Computed values

PET-OMat-S+D3(BJ) (machine-learned potential) gives ScSb3Se2Te4 (#6) an arithmetic mean of the Voigt and Reuss shear moduli of 20.00 GPa and a Hill Young's modulus EH of 50.73 GPa.

DFT-PBEsol predicts that tetragonal ZrO2 (biaxial ε∥ = -1%, (001) plane) has a total energy per atom referenced to zero strain of 4.304 meV per atom and an average in-plane stress (σxx + σyy)/2 (tensile > 0) of -5.875 GPa.

DFT (LDA) predicts that rock-salt HfB (Fm-3m) has a volume per atom of 13.5 Å³ per atom.

vdW-DF-cx gives infinite-layer CaCuO2 a near-Fermi-level density of states (DOS, window half-width ≈ 0.2 eV) of 0.183 states/eV per atom and a mean carrier speed at the Fermi energy of 6.473 10⁵ m/s.

PET-OMat-S (machine-learned potential) predicts that Nb4CN3 (#25) has a volume per atom of 11.3 Å³ per atom.

SevenNet-0 (machine-learned potential) predicts that PtRuNi2Si4 (Pm) has a volume per atom of 13.4 Å³ per atom.

DFT-PBEsol gives VNbO4 (#65) (FM spin arrangement) a heat of formation of -2.54 eV per atom.

DFT-PBEsol gives Y2ZrO5 (#62) a me* of 0.56 m_0.